La2Pt3NiIn2 [P3m1], (11-20) surface, 4.6 Å film by r2SCAN+rVV10 -> density of states within about 0.2 eV of the Fermi level 0.520 states/eV per atom
MgTiZn2, (110) film, about 9 Å thick, with Cd for the outermost Mg by LDA -> density of states within about 0.2 eV of the Fermi level 0.721 states/eV per atom
CaMgCu(100) [P4/nmm, No. 129], 12.7 Å film by PBEsol -> density of states within about 0.2 eV of the Fermi level 0.613 states/eV per atom
Pt3CuAl6(11-20) [P3m1, No. 156], 8.4 Å film by HSE06 (remark: doubtful) -> density of states within about 0.2 eV of the Fermi level 0.284 states/eV per atom
Nb4W3Mo4, slab model of the (110) surface, about 9 Å thick (on the ordered crystal's own axes), with Co for the outermost W by HSE06 -> density of states within about 0.2 eV of the Fermi level 0.568 states/eV per atom, spin polarisation near the Fermi level -0.24 %, largest spin moment on one atom 1.952 μB
Nb2Sn [I4/mmm], (001) surface, 13.6 Å film by MVS -> density of states within about 0.2 eV of the Fermi level 0.845 states/eV per atom
HfZr2 [Cmcm, No. 63] by GAM -> density of states within about 0.2 eV of the Fermi level 0.898 states/eV per atom
Sr5Ca(110) [P4/mmm, No. 123], 13.1 Å film by vdW-DF2 -> density of states within about 0.2 eV of the Fermi level 1.236 states/eV per atom
RhPd5(110) [P4/mmm, No. 123], 7.7 Å film by PBEsol (remark: doubtful) -> density of states within about 0.2 eV of the Fermi level 2.018 states/eV per atom
Fe4Al3, slab model of the (001) surface, about 10 Å thick ({100} on the underlying cubic axes), with In for the outermost Al by AM05 -> density of states within about 0.2 eV of the Fermi level 0.753 states/eV per atom, spin polarisation near the Fermi level -31.33 %, largest spin moment on one atom 2.323 μB
SrLa2(110) [I4/mmm, No. 139], 7.9 Å film by HSE06 -> density of states within about 0.2 eV of the Fermi level 1.075 states/eV per atom
Ti2NbSn(110) [Cmcm, No. 63], 10.4 Å film by LDA -> density of states within about 0.2 eV of the Fermi level 1.061 states/eV per atom
Yb3Co(100) [Pnma, No. 62], 14.3 Å film by TM -> density of states within about 0.2 eV of the Fermi level 0.694 states/eV per atom
ErAgTe2 [P-421m, No. 113] by PBEsol -> density of states within about 0.2 eV of the Fermi level 1.494 states/eV per atom, spin polarisation near the Fermi level -77.02 %, largest spin moment on one atom 2.587 μB
BaRh2B2 [I4/mmm], (101) surface, 11.0 Å film by HSE06 -> density of states within about 0.2 eV of the Fermi level 0.362 states/eV per atom
Zr2CuZn6, slab model of the (0001) surface, about 11 Å thick (on the ordered crystal's own axes), with Ag for the outermost Zn by HSE06 -> density of states within about 0.2 eV of the Fermi level 0.427 states/eV per atom
AgCrTe2(10-10) [R-3m, No. 166], 3.4 Å film by PBEsol -> density of states within about 0.2 eV of the Fermi level 0.578 states/eV per atom, spin polarisation near the Fermi level 75.42 %, largest spin moment on one atom 3.333 μB
plutonium(010) [Fddd, No. 70], 9.7 Å film by PBEsol -> density of states within about 0.2 eV of the Fermi level 2.749 states/eV per atom
NbNi8 [I4/mmm], (100) surface, 15.0 Å film by r2SCAN -> density of states within about 0.2 eV of the Fermi level 0.883 states/eV per atom, spin polarisation near the Fermi level -66.35 %, largest spin moment on one atom 0.962 μB
Ce2In, (11-20) film, about 8 Å thick by PBEsol -> density of states within about 0.2 eV of the Fermi level 4.138 states/eV per atom, spin polarisation near the Fermi level 60.60 %, largest spin moment on one atom 0.986 μB
V3C [Pmmn, No. 59] by r2SCAN+D3(BJ) -> density of states within about 0.2 eV of the Fermi level 0.544 states/eV per atom
SrRh2Al2 [P4/nmm, No. 129] by PBEsol -> density of states within about 0.2 eV of the Fermi level 0.445 states/eV per atom, shear modulus (Hill average) 36.14 GPa, Young's modulus (Hill average) 97.00 GPa, elastic constant C11 158.2 GPa, elastic constant C12 61.09 GPa, elastic constant C13 86.61 GPa
Ag5Cu3(100) [C2/m, No. 12], 13.5 Å film by r2SCAN -> density of states within about 0.2 eV of the Fermi level 0.306 states/eV per atom
Ca4AuSnN2(010) [Amm2, No. 38], 7.0 Å film by r2SCAN+SOC -> density of states within about 0.2 eV of the Fermi level 0.370 states/eV per atom
PtPd5GeSi2(010) [Amm2, No. 38], 11.2 Å film by HSE12s -> density of states within about 0.2 eV of the Fermi level 0.195 states/eV per atom
Pt3Zn2 [R-3m, No. 166] by PBEsol -> density of states within about 0.2 eV of the Fermi level 0.525 states/eV per atom, shear modulus (Hill average) 66.07 GPa, Young's modulus (Hill average) 179.8 GPa, elastic constant C11 310.2 GPa, elastic constant C12 156.5 GPa, elastic constant C13 166.6 GPa
FeB-type titanium monosilicide(110), 6.3 Å film by PBEsol -> density of states within about 0.2 eV of the Fermi level 0.788 states/eV per atom
TiPt2 [Immm, No. 71] by HSE03+SOC -> density of states within about 0.2 eV of the Fermi level 0.424 states/eV per atom, mean Fermi velocity 5.279 10⁵ m/s
RhIn2 [Fm-3m, No. 225] by mBEEF -> density of states within about 0.2 eV of the Fermi level 0.499 states/eV per atom, mean Fermi velocity 8.760 10⁵ m/s
MoPt3Pd3 [P63/m], (0001) surface, 9.0 Å film by vdW-DF-cx -> density of states within about 0.2 eV of the Fermi level 0.946 states/eV per atom
Ti3AlO [Cmcm, No. 63] by LDA -> density of states within about 0.2 eV of the Fermi level 0.610 states/eV per atom
LiLaGe2(001) [Pnma, No. 62], 16.2 Å film by PBEsol -> density of states within about 0.2 eV of the Fermi level 0.294 states/eV per atom